Calculated properties

Formula & Symmetry & Case & Method & Remark & Result \\
\hline
AgMgInSe₃ (silver magnesium indium selenide) & Cm & electrons & HSE06 + spin-orbit coupling & - & Seebeck coefficient at 300 K (doping 1e+18 per cm³) -254 μV/K; Seebeck coefficient at 300 K (doping 1e+19 per cm³) -94 μV/K; Seebeck coefficient at 300 K (doping 1e+20 per cm³) -26 μV/K \\
BaTeF₆ & Fdd2 & electrons & r2SCAN + spin-orbit coupling & The electrons are so heavy that they may hop rather than move in bands, which the calculation assumes & Seebeck coefficient at 300 K (doping 1e+18 per cm³) -658 μV/K; Seebeck coefficient at 300 K (doping 1e+19 per cm³) -459 μV/K; Seebeck coefficient at 300 K (doping 1e+20 per cm³) -264 μV/K; Seebeck coefficient at 300 K (doping 1e+21 per cm³) -86 μV/K \\
NaNdS2 & R-3m & electrons & HSE06 hybrid DFT & - & Seebeck coefficient at 300 K (doping 1e+18 per cm³) -525 μV/K; Seebeck coefficient at 300 K (doping 1e+19 per cm³) -329 μV/K; Seebeck coefficient at 300 K (doping 1e+20 per cm³) -148 μV/K; Seebeck coefficient at 300 K (doping 1e+21 per cm³) -40 μV/K \\
Ca₂NbN₃ (calcium niobium nitride) & C2/c & holes & r2SCAN + spin-orbit coupling & - & Seebeck coefficient at 300 K (doping 1e+18 per cm³) 457 μV/K; Seebeck coefficient at 300 K (doping 1e+19 per cm³) 263 μV/K; Seebeck coefficient at 300 K (doping 1e+20 per cm³) 102 μV/K; Seebeck coefficient at 300 K (doping 1e+21 per cm³) 26 μV/K \\
RbC₂N₇O₆ & P-1 & holes & r2SCAN + spin-orbit coupling & The holes are so heavy that they may hop rather than move in bands, which the calculation assumes & Seebeck coefficient at 300 K (doping 1e+18 per cm³) 728 μV/K; Seebeck coefficient at 300 K (doping 1e+19 per cm³) 529 μV/K; Seebeck coefficient at 300 K (doping 1e+20 per cm³) 329 μV/K; Seebeck coefficient at 300 K (doping 1e+21 per cm³) 117 μV/K \\
Cu2ZnSiS4 & Pc & holes & r2SCAN + spin-orbit coupling & - & Seebeck coefficient at 300 K (doping 1e+18 per cm³) 596 μV/K; Seebeck coefficient at 300 K (doping 1e+19 per cm³) 400 μV/K; Seebeck coefficient at 300 K (doping 1e+20 per cm³) 222 μV/K; Seebeck coefficient at 300 K (doping 1e+21 per cm³) 88 μV/K \\
Ba3Hf2TiO9 & P-3m1 & electrons & r2SCAN + spin-orbit coupling & - & Seebeck coefficient at 300 K (doping 1e+18 per cm³) -609 μV/K; Seebeck coefficient at 300 K (doping 1e+19 per cm³) -412 μV/K; Seebeck coefficient at 300 K (doping 1e+20 per cm³) -229 μV/K; Seebeck coefficient at 300 K (doping 1e+21 per cm³) -96 μV/K \\
PtTiO₄ (platinum titanium oxide) & I4₁md & holes & r2SCAN + spin-orbit coupling & The undoped crystal's own electrons and holes change the coefficient by 10 μV/K or more up to 10¹⁹ per cm³ at 900 K, and the second set's often at heavier doping and lower temperature too. Those values hang on the gap, and on giving electrons and holes the same relaxation time. r2SCAN usually makes a gap too narrow. HSE06 gives these bands a gap of 2.34 eV & Seebeck coefficient at 300 K (doping 1e+18 per cm³) 636 μV/K; Seebeck coefficient at 300 K (doping 1e+19 per cm³) 438 μV/K; Seebeck coefficient at 300 K (doping 1e+20 per cm³) 244 μV/K; Seebeck coefficient at 300 K (doping 1e+21 per cm³) 85 μV/K \\